DFT results

compound; method; remark; result; lab value
hexagonal Re(0001)/trigonal BaMg2Sb2(0001); r2SCAN+rVV10 with HSE06 band edges; this method failed a lab check: a barrier's change between two metals on one substrate; "Schottky barrier Φ_n 0.144 eV; Schottky barrier Φ_p 1.02 eV"; -
Zn/BAs(110); r2SCAN with HSE06 band edges; "this method failed a lab check: a barrier's change between two contacts on one III–V crystal; this method failed a lab check: a barrier's change between two nitrides or other such compounds on Si or Ge"; "Schottky barrier Φ_n 1.57 eV; Schottky barrier Φ_p 0.195 eV"; -
orthorhombic HfSi(001)/tetragonal ZnF2(100); r2SCAN+rVV10 with HSE06 band edges; this method failed a lab check: a barrier's change between two metals on one substrate; "Schottky barrier Φ_n 0.804 eV; Schottky barrier Φ_p 5.35 eV"; -
P63/mmc Mg(10-10) on P21/c La2Si2O7(001), fit 3; r2SCAN+rVV10 with HSE06 band edges; this method failed a lab check: a barrier's change between two metals on one substrate; "Schottky barrier Φ_n 1.43 eV; Schottky barrier Φ_p 5.52 eV"; -
cubic Cu(110)/rhombohedral RhF3(10-14); r2SCAN+rVV10 with HSE06 band edges; this method failed a lab check: a barrier's change between two metals on one substrate; "Schottky barrier Φ_n 1.65 eV; Schottky barrier Φ_p 1.56 eV"; -
Nb(110) on an Al-terminated LiAlO2(101) substrate; r2SCAN+rVV10 with HSE06 band edges; -; Schottky barrier Φ_n 2.70 eV; -
orthorhombic NiGe(101)/tetragonal Ca4P2O(001), lattice match 2; r2SCAN+rVV10 with HSE06 band edges; this method failed a lab check: a barrier's change between two metals on one substrate; "Schottky barrier Φ_n 0.607 eV; Schottky barrier Φ_p 1.43 eV"; -
hexagonal Mg(0001)/rhombohedral NiBr2(0001); r2SCAN+rVV10 with HSE06 band edges; this method failed a lab check: a barrier's change between two metals on one substrate; "Schottky barrier Φ_n 1.04 eV; Schottky barrier Φ_p 2.24 eV"; -
Rh(001) on TiO2(001) (anatase structure); r2SCAN+rVV10 with HSE06 band edges; -; Schottky barrier Φ_n 0.649 eV; Rh on TiO2 (rutile): Schottky barrier for electrons 0 eV (n-type, in hydrogen atmosphere)
Os/AlSb(001); r2SCAN with HSE06 band edges; "this method failed a lab check: a barrier's change between two contacts on one III–V crystal; this method failed a lab check: a barrier's change between two nitrides or other such compounds on Si or Ge"; "Schottky barrier Φ_n 0.821 eV; Schottky barrier Φ_p 0.750 eV"; -
tetragonal Hf5Te4(110)/tetragonal CaHI(001); r2SCAN+rVV10 with HSE06 band edges; this method failed a lab check: a barrier's change between two metals on one substrate; "Schottky barrier Φ_n 0.489 eV; Schottky barrier Φ_p 3.43 eV"; -
hexagonal V2AlC(10-10)/TiO2(110) (P42/mnm); r2SCAN+rVV10 with HSE06 band edges; this method failed a lab check: a barrier's change between two metals on one substrate; "Schottky barrier Φ_n 0.418 eV; Schottky barrier Φ_p 2.96 eV"; -
hexagonal MoC(10-11)/rhombohedral CaGa2As2(10-14); r2SCAN+rVV10 with HSE06 band edges; this method failed a lab check: a barrier's change between two metals on one substrate; "Schottky barrier Φ_n 0.697 eV; Schottky barrier Φ_p -0.294 eV"; -
Fm-3m Cu(110) on Cmm2 V2MoO8(010); r2SCAN+rVV10 with HSE06 band edges; this method failed a lab check: a barrier's change between two metals on one substrate; "Schottky barrier Φ_n -0.102 eV; Schottky barrier Φ_p 2.05 eV"; -
cubic VN(100)/tetragonal SrHCl(001); r2SCAN+rVV10 with HSE06 band edges; this method failed a lab check: a barrier's change between two metals on one substrate; "Schottky barrier Φ_n 1.58 eV; Schottky barrier Φ_p 3.46 eV"; -
tetragonal Ti5Si4(001)/tetragonal BaS3(001); r2SCAN+rVV10 with HSE06 band edges; this method failed a lab check: a barrier's change between two metals on one substrate; "Schottky barrier Φ_n 0.928 eV; Schottky barrier Φ_p 1.52 eV"; -
P6222 NbSi2(10-10) on Pnnm CaBr2(110); r2SCAN+rVV10 with HSE06 band edges; this method failed a lab check: a barrier's change between two metals on one substrate; "Schottky barrier Φ_n 1.96 eV; Schottky barrier Φ_p 3.93 eV"; -
hexagonal V2GaC(0001)/orthorhombic GeAsSe(001); r2SCAN+rVV10 with HSE06 band edges; this method failed a lab check: a barrier's change between two metals on one substrate; "Schottky barrier Φ_n 1.19 eV; Schottky barrier Φ_p 1.09 eV"; -
R-3c Zr3O(0001) on P4/nmm ThOTe(001); r2SCAN+rVV10 with HSE06 band edges; this method failed a lab check: a barrier's change between two metals on one substrate; "Schottky barrier Φ_n -0.264 eV; Schottky barrier Φ_p 0.806 eV"; -
cubic Rh(110)/cubic CoSb3(110); r2SCAN+rVV10 with HSE06 band edges; this method failed a lab check: a barrier's change between two metals on one substrate; "Schottky barrier Φ_n 0.597 eV; Schottky barrier Φ_p 0.197 eV"; -
I41md NbAs(103) on F-43m SiGe(110); r2SCAN+rVV10 with HSE06 band edges; this method failed a lab check: a barrier's change between two metals on one substrate; "Schottky barrier Φ_n 0.824 eV; Schottky barrier Φ_p 0.185 eV"; -
cubic Ag(111)/trigonal CdAs2O6(10-10); r2SCAN+rVV10 with HSE06 band edges; this method failed a lab check: a barrier's change between two metals on one substrate; "Schottky barrier Φ_n 0.0893 eV; Schottky barrier Φ_p 4.13 eV"; -
tetragonal Sn(100)/monoclinic Ta2O5(100); r2SCAN+rVV10 with HSE06 band edges; this method failed a lab check: a barrier's change between two metals on one substrate; "Schottky barrier Φ_n 0.298 eV; Schottky barrier Φ_p 4.39 eV"; -
cubic Ag(100)/trigonal Rb2PtC2(10-10); r2SCAN+rVV10 with HSE06 band edges; this method failed a lab check: a barrier's change between two metals on one substrate; "Schottky barrier Φ_n 1.36 eV; Schottky barrier Φ_p 0.124 eV"; -